{"compound": "hydroxylated α-cristobalite SiO2(101) (single silanols, 4.9 OH/nm²)", "system": "band of the O-H stretch of weakly hydrogen-bonded OH bonded to Si (2 modes per cell) at the reacting site before the step O-H* + SiMe3Cl → O-SiMe2Cl* + CH4, 1.6 nm² surface cell", "method": "r2SCAN+rVV10", "remark": "such values missed their lab check in r2SCAN+rVV10", "harmonic vibrational frequency (intensity-weighted average) [cm⁻¹]": 3696, "harmonic wavenumber ν̃ of the deuterated analogue (D instead of H) [cm⁻¹]": 2692}